First-principles data

Pd₈SSe₂ (space group C2/m, #12) was studied in hybrid DFT (HSE06), where its calculated electronic band gap equals 0.00 eV.
Am₂O₇ScTa (space group Imma, #74) was studied in DFT (r2SCAN), where its Js equals 0.96 T.